Computed values

[r²SCAN] trigonal BaLaZn2Si2 (11-20) (No. 164), 4.2 Å film: γ_surf = 1.0 J/m2
[HSE06] orthorhombic TaRu (100) (No. 65), 12.2 Å film (remark: doubtful: it includes the strain energy of another functional's geometry): γ_surf = 3.3 J/m2
[PET-OMat-S+D3(BJ) (machine-learned potential)] tetragonal Zr2Pt2AlBi (110) (No. 122), 11.2 Å film: γ_surf = 2.0 J/m2
[r2SCAN+D3(BJ)] tetragonal Hf2Pt2AlSb (110) (No. 122), 8.8 Å film: γ_surf = 2.2 J/m2
[r²SCAN] rhombohedral LiVSe2 (11-20) (No. 160), 10.1 Å film: γ_surf = 0.7 J/m2
[LDA] pyrite-type FeTe2 (Pa-3), (001) surface, 15.4 Å film: γ_surf = 1.1 J/m2
[PET-OMat-S (machine-learned potential)] trigonal La2Fe3 (10-10) (No. 164), 3.5 Å film: γ_surf = 1.3 J/m2
[rMS-RPBEl] BaMgSi (Pnma), (010) surface, 11.9 Å film: γ_surf = 0.7 J/m2
[mBEEF] tetragonal Zr3Fe2Cu (101) (No. 123), 8.9 Å film (remark: doubtful: it includes the strain energy of another functional's geometry): γ_surf = 2.2 J/m2
[r2SCAN+D4] tetragonal CaZnGa3 (100) (No. 119), 6.2 Å film: γ_surf = 1.1 J/m2
[MS0] tetragonal ordered Ba0.5Sr0.5Te (110) (No. 123), 13.6 Å film: γ_surf = 0.3 J/m2
[r²SCAN] trigonal Fe3Co4Ge2 (0001) (No. 164), 14.8 Å film: γ_surf = 2.3 J/m2